Simulation summary

Ag3PSe4 (Pmn2_1), bromine replacing selenium (Br_Se), site 2a at 0 0.81 0.07, in the growth that favours it most by r2SCAN with HSE06 band edges -> energy of formation for net charge +1 with the electron chemical potential at the VBM 0.75 eV, energy of formation for net charge 0 with the electron chemical potential at the VBM 1.36 eV, energy of formation for net charge -1 with the electron chemical potential at the VBM 2.06 eV